{"compound": "ZrSnS4", "space_group": "Pmn21", "system": "Bi substituting for Sn, 1 in 4", "method": "SCAN+rVV10", "computed HOMO-LUMO gap [eV]": 0.000}
{"compound": "tetragonal PbSe2", "space_group": "I4/mcm, #140", "system": "Ge incorporated on the Se sublattice (Ge_Se), 1 in every 16 substituted", "method": "GGA-PBEsol", "computed HOMO-LUMO gap [eV]": 0.000}
{"compound": "monoclinic Ba3Al2Sn3", "space_group": "P21/m, #11", "system": "neutral Sn monovacancy (V_Sn) (3-fold site), 32 atoms/cell", "method": "PBE0", "computed HOMO-LUMO gap [eV]": 0.146}
{"compound": "tetragonal In5Ga2N7", "space_group": "I-4m2, #119", "method": "GGA-PBEsol", "computed HOMO-LUMO gap [eV]": 0.000}